Computed values

Formula & Symmetry & Case & Functional & Remark & Result & expt. \\
\hline
LaRhSi3 & I4mm & - & DFT-PBEsol & - & atomic volume 17.6 Å³ per atom & - \\
AlBN₂ & P4̄m2 & - & SCAN & - & atomic volume 8.0 Å³ per atom & - \\
B2 AlCo & Pm3̄m & +2.25% uniaxial deformation along [110], cell otherwise fixed & EAM (force field) & without LO-TO splitting & highest phonon wavenumber at q = 0 (without LO–TO splitting) 378 cm⁻¹ & - \\
KYS2 & R-3m & - & DFT-PBEsol & - & K0 47 GPa & - \\
C54 NbSi₂ & Fddd & - & DFT-r2SCAN & - & electronic density of states near the Fermi level (within about 0.2 eV) 0.268 states/eV per atom; Drude plasma energy ħω_p averaged over directions 3.692 eV; directionally averaged resistivity–mean free path product 21.16 10⁻¹⁶ Ω m² & NbSi2 (P6222): plasma energy 2.3 eV (optical) \\
Nb₂WTa & Fm3̄m & constrained to the TaWMo₂ lattice & DFT-PBEsol & - & electronic density of states near the Fermi level (within about 0.2 eV) 0.922 states/eV per atom; average Fermi velocity 6.835 10⁵ m/s; Drude plasma energy ħω_p averaged over directions 9.321 eV; directionally averaged resistivity–mean free path product 4.634 10⁻¹⁶ Ω m² & - \\
GaAlP2 & P3m1 & at 4 GPa & DFT-PBEsol & - & volumetric change -4.170 % & - \\
B1 MgSe & - & - & DFT-PBEsol & - & κl,avg (300 K) 12.19 W/m-K; lattice thermal conductivity (κxx + κyy + κzz)/3 at 300 K with one isotope per element 12.56 W/m-K & - \\